Calculations on S migration by the interstitial mechanism in TaC in Fm-3m (at rest S takes a site of C and pushes that atom out, under 1 bar of S2, as if the solution stayed dilute and no compound formed) with r²SCAN + harmonic transition-state theory (remark: not checked against measurements; the small cell strains the interstitial, raising its energy; the small cell strains the saddle, raising its energy) yield a log10 permeability in atoms/(m·s) at 100 °C of -110.6, a log10 permeability in atoms/(m·s) at 400 °C of -53.6 and a log10 permeability in atoms/(m·s) at 800 °C of -27.1.
Calculations on interstitial Ar diffusion in IrO$_2$ in #136 (maximum over directions, along [001], 1 bar of argon, treated as a dilute solid solution with no compound phases) with r²SCAN + harmonic transition-state theory (remark: not checked against measurements; the small cell strains the saddle, raising its energy) yield a log10 permeability in atoms/(m·s) at 100 °C of -113.1, a log10 permeability in atoms/(m·s) at 400 °C of -56.1 and a log10 permeability in atoms/(m·s) at 800 °C of -29.6.
Calculations on interstitial P diffusion in CoSi$_2$ in #225 (ground state P on a Co site with the Co atom pushed out, 1 bar each of PH$_3$ and H$_2$, dilute limit, no compound formation) with PBEsol + harmonic transition-state theory on rescaled r²SCAN geometries and vibrations (remark: not checked against measurements; reaching this path from the most stable site may cost more) yield a log10 permeability in atoms/(m·s) at 100 °C of -23.0, a log10 permeability in atoms/(m·s) at 400 °C of -2.3 and a log10 permeability in atoms/(m·s) at 800 °C of 7.4.
With PBEsol + harmonic transition-state theory on rescaled r²SCAN geometries and vibrations, we obtain for interstitial I diffusion in AlNi$_3$ in #221 (ground state I on an Al site with the Al atom pushed out, 1 bar each of HI and H$_2$, dilute limit, no compound formation) (remark: not checked against measurements; run without spin, though r2SCAN would give the crystal moments; the lowest interstitial has a host atom off its site, which may take a high barrier to reach; in the undisturbed crystal it would dissolve less, bind to vacancies much more strongly and perhaps move faster; the small cell strains the interstitial, raising its energy; the small cell strains the saddle, raising its energy; one saddle of the network is mostly a move of host atoms, with an assumed prefactor; reaching this path from the most stable site may cost more) a log10 permeability in atoms/(m·s) at 100 °C of -77.8, a log10 permeability in atoms/(m·s) at 400 °C of -35.6 and a log10 permeability in atoms/(m·s) at 800 °C of -16.1.
With r²SCAN + harmonic transition-state theory, we obtain for interstitial B diffusion in Al$_2$Pt in #225 (ground state B on a Pt site with the Pt atom pushed out, 1 bar each of B$_2$H$_6$ and H$_2$, dilute limit, no compound formation) (remark: not checked against measurements; the lowest interstitial has a host atom off its site, which may take a high barrier to reach; in the undisturbed crystal it would dissolve less, bind to vacancies much more strongly and perhaps move faster; reaching this path from the most stable site may cost more) a log10 permeability in atoms/(m·s) at 100 °C of -9.5 and a log10 permeability in atoms/(m·s) at 400 °C of 7.3.
With r²SCAN + harmonic transition-state theory, we obtain for interstitial C diffusion in NbN in #187 (C replacing N at rest, the N atom expelled, fastest in-plane direction of (001), 1 bar CH$_4$ + 1 bar H$_2$, ideal dilute solution, no compound phase) (remark: not checked against measurements) a log10 permeability in atoms/(m·s) at 100 °C of -83.9, a log10 permeability in atoms/(m·s) at 400 °C of -34.0 and a log10 permeability in atoms/(m·s) at 800 °C of -10.6.
Calculations on interstitial Ar diffusion in Mo$_3$Si in #223 (exposed to argon at 1 bar, assuming the solute remains dilute and no compound precipitates) with r²SCAN + harmonic transition-state theory (remark: not checked against measurements; the small cell strains the interstitial, raising its energy) yield a log10 permeability in atoms/(m·s) at 100 °C of -177.3, a log10 permeability in atoms/(m·s) at 400 °C of -91.6 and a log10 permeability in atoms/(m·s) at 800 °C of -51.9.
Calculations on Ar migration by the interstitial mechanism in TiC in Fm-3m (at rest Ar takes a site of C and pushes that atom out, under 1 bar of Ar, as if the solution stayed dilute and no compound formed) with RPBE + harmonic transition-state theory on rescaled r²SCAN geometries and vibrations (remark: not checked against measurements; the lowest interstitial has a host atom off its site, which may take a high barrier to reach; the small cell strains the saddle, raising its energy; a lower path may have been missed) yield a log10 permeability in atoms/(m·s) at 100 °C of -174.4, a log10 permeability in atoms/(m·s) at 400 °C of -89.2 and a log10 permeability in atoms/(m·s) at 800 °C of -49.7.
Calculations on interstitial He diffusion in WC in #187 (maximum over directions, along [001], 1 bar of helium, treated as a dilute solid solution with no compound phases) with PBEsol + harmonic transition-state theory on rescaled r²SCAN geometries and vibrations (remark: not checked against measurements) yield a log10 permeability in atoms/(m·s) at 100 °C of -70.6, a log10 permeability in atoms/(m·s) at 400 °C of -32.0 and a log10 permeability in atoms/(m·s) at 800 °C of -14.1.
With r²SCAN + harmonic transition-state theory, we obtain for interstitial Br diffusion in TiSi in #62 (in its stable configuration Br displaces Si and occupies its site, along [010], where diffusion is fastest, Br$_2$ pressure of 1 bar, dilute limit assumed, compound formation neglected) (remark: not checked against measurements; the lowest interstitial has a host atom off its site, which may take a high barrier to reach; in the undisturbed crystal it would dissolve less, bind to vacancies more strongly and perhaps move faster; the small cell strains the interstitial, raising its energy; the small cell strains the saddle, raising its energy; one saddle of the network is mostly a move of host atoms, with an assumed prefactor; reaching this path from the most stable site may cost more) a log10 permeability in atoms/(m·s) at 100 °C of -92.1, a log10 permeability in atoms/(m·s) at 400 °C of -43.5 and a log10 permeability in atoms/(m·s) at 800 °C of -20.9.
With r²SCAN+rVV10 + harmonic transition-state theory on rescaled r²SCAN geometries and vibrations, we obtain for interstitial S diffusion in Ti$_5$Si$_3$ in #193 (parallel to [001] (fastest direction), S$_2$ pressure of 1 bar, dilute-solution approximation, ignoring compound precipitation) (remark: not checked against measurements; a lower path may have been missed; beyond the dilute limit, so only a formal value) a log10 permeability in atoms/(m·s) at 100 °C of 23.4, a log10 permeability in atoms/(m·s) at 400 °C of 20.3 and a log10 permeability in atoms/(m·s) at 800 °C of 19.0.